Calculations on the reaction HfCl4 → HfCl3* + Cl* at a full inhibitor layer of butylamine (bound by BuNH2 → C4H10N* + ½ H2; 6.1 per nm²) on bare Cu(111) slab (surface cell area 1.48 nm², p = 10 Pa) with transition-state theory on optB88-vdW//r²SCAN+rVV10 (remark: not checked against measurements; an inhibitor lifts off the surface, over an unknown barrier; from a constrained structure, not a true saddle; includes a rearrangement of the surface; the inhibitors move aside, over an unknown barrier; the top may be a constrained point on the way into the layer; with estimated vibrations) yield a Arrhenius activation energy of the reaction from the adsorbed state (250 °C) of 0.98 eV, a log10 of the rate constant of the reaction from the adsorbed state in s⁻¹ (250 °C) of 2.6 and a log10 of the reaction probability per collision (250 °C) of -11.0.
Calculations on the reaction O-[C3H9Si]* + GaCl3 → O-GaCl2* + [C3H9Si]Cl at a full inhibitor layer of (dimethylamino)trimethylsilane (bound by SiMe3(NMe2) + H* → SiC3H9* + C2H7N; 2.5 per nm²), less one molecule per cell, on amorphous HfO2 surface bearing 6.7 OH groups per nm² (simulation cell cross-section 1.19 nm²) with r²SCAN+rVV10 (remark: one patch of a glass that a learned potential made) yield a Bader charge of the reacting O atom at the transition state of -1.39 e, a Bader charge of the reacting Si atom at the transition state of 2.90 e, a Bader charge of the reacting Ga atom at the transition state of 1.73 e and a Bader charge of the reacting Cl atom at the transition state of -0.65 e.
Calculations on the reaction Hf(NMe2)4 → Hf(NMe2)3* + NMe2* (Hf(NMe2)4 = tetrakis(dimethylamido)hafnium) at a full inhibitor layer of diethyl disulfide (bound by Et2S2 → 2 C2H5S*; 2.7 per nm²), less one molecule per cell, on bare W(110) slab (surface cell area 1.48 nm², p = 10 Pa) with transition-state theory on r²SCAN+rVV10 (remark: not checked against measurements; an unconfirmed saddle; the inhibitors move aside, over an unknown barrier; the reference layer relaxed to a lower form; with estimated vibrations) yield a log10 of the prefactor of the reaction from the adsorbed state in s⁻¹ (250 °C) of 8.2 and a log10 of the rate constant of the reaction from the adsorbed state in s⁻¹ (250 °C) of 4.0.
Calculations on the reaction O-H* + Si3H8 → O-SiH2(SiH3)* + SiH4 on amorphous Al2O3 surface bearing 7.2 OH groups per nm² (surface cell area 1.11 nm², p = 10 Pa) with transition-state theory on ωB97M-V//r²SCAN+rVV10 (remark: r2SCAN+rVV10 missed its lab check on sticking probabilities; includes a surface proton's move; one patch of a glass that a learned potential made; other bonds change too; the slab has a lower form; with estimated vibrations) yield a Arrhenius activation energy of the reaction from the adsorbed state (250 °C) of 1.09 eV.